DFT results

When Ti<sub>2</sub>Ta<sub>3</sub>Al<sub>3</sub> [Pmmm, orthorhombic] is calculated with DFT-r2SCAN (remark: metallic, and in good metals electrons carry most of the heat), the bulk over shear modulus is 2.27, the longitudinal sound speed is 5.17 km/s, the transverse sound speed is 2.72 km/s, the mean sound speed is 3.04 km/s, the Debye temperature is 355 K and the minimum lattice thermal conductivity is 0.90 W/(m K).
When C14H26N2O12Zn [P-1] is calculated with r2SCAN+rVV10, the bulk over shear modulus is 2.71, the longitudinal sound speed is 4.35 km/s, the transverse sound speed is 2.16 km/s, the mean sound speed is 2.43 km/s, the Debye temperature is 352 K and the minimum lattice thermal conductivity is 1.1 W/(m K).
We ran DFT-r2SCAN on CaLaNi<sub>6</sub>Pd<sub>2</sub>B<sub>2</sub> [P6/mmm, hexagonal] (remark: metallic, and in good metals electrons carry most of the heat) and found that its bulk over shear modulus is 2.26, its longitudinal sound speed is 5.49 km/s, its transverse sound speed is 2.90 km/s, its mean sound speed is 3.24 km/s, its Debye temperature is 406 K and its minimum lattice thermal conductivity is 1.1 W/(m K).
We ran DFT-r2SCAN on SrSc<sub>4</sub>Au<sub>5</sub> [P4/mmm, tetragonal] (remark: metallic, and in good metals electrons carry most of the heat) and found that its bulk over shear modulus is 2.69, its longitudinal sound speed is 3.78 km/s, its transverse sound speed is 1.88 km/s, its mean sound speed is 2.11 km/s, its Debye temperature is 229 K and its minimum lattice thermal conductivity is 0.56 W/(m K).